low-density amorphous InGaZnO<sub>4</sub> (5.24 g/cm³), O atom (bonded to 1 Ga and 2 Zn; 3.30 Å from the defect) at interstitial H (charge -1; as a hydroxyl; nearest metals Ga at 2.5 Å, In at 2.6 Å, Zn at 2.8 Å, In at 3.0 Å and In at 3.1 Å) by HSE06 on r²SCAN geometries (remark: such values missed their lab check; a learned potential made the glass; metals trap two of the electrons, and in HSE06 such forms are almost never as stable as charge +1) => C_Q(¹⁷O) 5.05 MHz
amorphous In-Ga mixed oxide with a molar In-to-Ga ratio of 3:1, O atom (bonded to 3 In; to 4 In without the defect; 3.57 Å from the defect) at interstitial H (charge -1; as a hydroxyl; nearest metals In at 2.4 Å, In at 2.5 Å, In at 2.6 Å, Ga at 2.9 Å and In at 2.9 Å) by LAK on r²SCAN geometries (remark: such values missed their lab check; a learned potential made the glass; it may ionize in a larger cell; metals trap two of the electrons, and in HSE06 such forms are almost never as stable as charge +1) => C_Q(¹⁷O) 4.73 MHz
amorphous Ga-Zn mixed oxide with a molar Ga-to-Zn ratio of 5:1, O atom (bonded to 1 Ga and 2 Zn; to 2 Ga and 2 Zn without the defect; 2.59 Å from the defect) at an O vacancy holding one H (charge -1; as H on metal; the missing O was bonded to 2 Ga and 2 Zn; nearest metals Ga at 1.4 Å, Ga at 1.7 Å, Ga at 2.1 Å, Ga at 3.0 Å and Ga at 3.6 Å) by HSE06 on r²SCAN geometries (remark: such values missed their lab check; a learned potential made the glass; metals trap two of the electrons, and in HSE06 such forms are almost never as stable as charge +1) => C_Q(¹⁷O) 5.24 MHz
amorphous In-Ga mixed oxide with a molar In-to-Ga ratio of 1:1, O atom (of a hydroxyl; neighbours In at 2.17 Å (which has 5 O), In at 2.34 Å (6 O), In at 2.59 Å (7 O); H at 0.980 Å; 0.98 Å from the defect) at interstitial H (charge +1; as a hydroxyl; nearest metals In at 2.7 Å, In at 2.7 Å, In at 2.9 Å, Ga at 2.9 Å and In at 3.0 Å) by DFT-r2SCAN (remark: such values missed their lab check; a learned potential made the glass) => C_Q(¹⁷O) -5.20 MHz, quadrupolar asymmetry parameter η<sub>Q</sub> 0.07